DFT results

## AuBa2P [No. 194]
r²SCAN results
computed E_gap: 0.9 eV

## Pb5O4S [No. 59]
r²SCAN+rVV10 results
computed E_gap: 1.3 eV

## KTaBr6 [F-43m]
HSE06 results
computed E_gap: 2.7 eV

## Hf2CuRbTe5 [No. 11]
r²SCAN results
computed E_gap: 0.2 eV